Nb2WMo2 (Cmcm, no. 63) by DFT (r2SCAN) -> ρ × λ (worst axis) 11.5 ×10⁻¹⁶ Ω m²
AgAu4 (I4/m, no. 87) by DFT (r2SCAN) -> interband ε2 at 3 eV 7.0, interband ε2 at 5 eV 4.4